Simulation summary

Crystal & Space group & Case & Functional & Remark & Result \\
\hline
Mo4S5Se2Te & Pm, #6 & ultrathin sheet, 1L nanosheet & rVV10 & - & mean electron mass 0.58 electron masses \\
CaAg2GeS4 & I222, #23 & (100) slab, 16.9 Å slab & rev-vdW-DF2 & - & calculated smallest direct gap 0.442 eV \\
Ga4Se3S & Pmn21 & neutral Ga vacancy (site 4 of 4), 32-atom cell & TASK & doubtful: the moment doesn't fit the electron count, so bands are partly filled on this k-mesh & net spin moment of the cell 0.553 μB; largest spin moment on one atom 0.052 μB \\
ordered Ti0.5Zr1.5Pd & P4mm, #99 & - & PET-OMAD-S (machine-learned potential) & - & shear modulus (Hill average) 30.87 GPa; Young's modulus (Hill average) 85.62 GPa; elastic constant C11 174.2 GPa; elastic constant C12 80.90 GPa; elastic constant C13 122.8 GPa; elastic constant C33 131.5 GPa \\
hafnium niobium silicide HfNb2Si2 & P4/mbm, #127 & (100) slab, 13.6 Å slab & MS0 & - & work function 4.04 eV \\
La2InBi5 & Cmmm & Ag substituting for In, 1 in 4 & DFT (PBEsol) & - & density of states within about 0.4 eV of the Fermi level 0.601 states/eV per atom \\
InPd2SbBi & C2/m & - & HSE06 hybrid DFT & - & energy of formation -0.47 eV per atom \\
Hf3Fe8Ga intermetallic & Cm, #8 & - & r2SCAN meta-GGA & - & density of states within about 0.4 eV of the Fermi level 0.605 states/eV per atom; spin polarisation near the Fermi level -18.43 %; largest spin moment on one atom 2.422 μB \\
BaSrPt intermetallic & P3m1, #156 & - & SevenNet-0 (machine-learned potential) & - & energy of formation -0.71 eV per atom \\
InTeS & Cmcm, #63 & P dopant on a Te site (P_Te), substituted fraction x = 1/12 & HSE06 hybrid DFT & - & density of states within about 0.4 eV of the Fermi level 0.116 states/eV per atom \\
LaPd2Au intermetallic & Pmma, #51 & - & MACE-MPA-0 (machine-learned potential) & - & bulk modulus 92 GPa \\
Ni9Zn2Sb & P4/mmm & As substituting for Sb, 1 in 4 & r2SCAN meta-GGA & - & density of states within about 0.4 eV of the Fermi level 0.753 states/eV per atom; spin polarisation near the Fermi level -46.69 %; net spin moment of the cell 11.95 μB; largest spin moment on one atom 0.541 μB \\
magnesium titanium oxide Mg2TiO4 & P4122, #91 & Mo dopant on a Ti site (Mo_Ti), substituted fraction x = 1/4 & PBEsol+DMFT & - & largest lasting moment of a d shell in the paramagnet 1.769 μB; largest instantaneous moment of a d shell 2.136 μB \\
RuNiAl12 intermetallic & Amm2, #38 & neutral missing Al atom (v_Al) (next to 10 Al and 1 Ni), supercell size: 42 atoms & HSE06 hybrid DFT & - & density of states within about 0.4 eV of the Fermi level 0.304 states/eV per atom \\
Hf4TiN5 & I4/m & (100) surface, 7.0 Å film & PET-OMAD-S (machine-learned potential) & - & surface energy 2.00 J/m² \\
NbSe2I2 & - & ultrathin sheet & HSE12 & - & calculated widest gap near the Fermi level 2.374 eV; calculated gap between filled and empty levels 2.374 eV \\
strontium titanium oxide SrTi4O8 & R-3m, #166 & - & DFT-LDA & - & density of states within about 0.4 eV of the Fermi level 0.625 states/eV per atom \\
strontium hafnium titanium oxide Sr4Hf2Ti2O11 & Pm, #6 & - & HSE06 hybrid DFT & doubtful: it includes the strain energy of another functional's geometry & energy of formation -3.20 eV per atom \\
Fe5PtPd4 intermetallic & P4/mmm, #123 & (101) slab, 10.6 Å slab & HISS & doubtful: it includes the strain energy of another functional's geometry & surface energy 1.68 J/m² \\
Cd4SSe2Te & I-42m, #121 & - & Stillinger-Weber (force field) & without LO-TO splitting & top optical phonon 346 cm⁻¹ \\
potassium silver zirconium sulfide K2Ag2ZrS4 & C2, #5 & neutral Zr antisite on the Ag site (Zr_Ag) (site 1 of 2), supercell size: 36 atoms & AM05 & - & calculated widest gap near the Fermi level 1.294 eV; calculated gap between filled and empty levels 0.211 eV \\
Nb2CoIr5 intermetallic & I4/mmm, #139 & - & PET-OMat-S (machine-learned potential) & - & energy of formation -0.51 eV per atom \\
calcium niobium nitride Ca2NbN3 & C2/c, #15 & (001) slab, 7.9 Å slab & r2SCAN meta-GGA & - & surface energy 1.46 J/m² \\
ZrSe & I41md & - & r2SCAN meta-GGA & - & reflectance at 589 nm 48.16 %; refractive index at 589 nm 3.292; refractive index at 193 nm 2.412; extinction coefficient at 193 nm 2.247; onset of strong absorption (10 per μm) 0.796 eV \\
vanadium niobium tantalum carbide V2NbTa2C5 & I4/mmm, #139 & (110) slab, 8.7 Å slab & optB88-vdW & - & density of states within about 0.2 eV of the Fermi level 0.522 states/eV per atom \\
SiTe & R-3m, #166 & Al dopant on a Si site (Al_Si), substituted fraction x = 1/14 & optB86b-vdW & doubtful: it includes the strain energy of another functional's geometry & substitution energy -0.68 eV \\
NbW4Mo & Amm2 & (010) surface, 4.7 Å film & PET-MAD-S 1.6 (machine-learned potential) & - & surface energy 3.84 J/m² \\
Ir2CoAl & P3m1 & (11-20) surface, 8.1 Å film & DFT (PBEsol) & - & net moment 0.32 μB per atom \\
Hf4TaSSe9 & P1, #1 & - & r2SCAN+D3(BJ) & - & density of states within about 0.4 eV of the Fermi level 0.252 states/eV per atom \\
indium gallium aluminum arsenide In2GaAlAs4 & P-4m2, #115 & neutral missing In atom (v_In), 32-atom supercell, elemental reference states & PET-OMAD-S (machine-learned potential) & - & defect formation energy 3.10 eV \\
Sr3Cu2Zn2As4 & P-3m1 & Ni substituting for Cu, 1 in 6 & HSE12 & - & density of states within about 0.4 eV of the Fermi level 0.073 states/eV per atom \\
NaCrF6 & Fm-3m & (001) surface, 8.1 Å film & r2SCAN+rVV10 & - & ionization potential 8.17 eV \\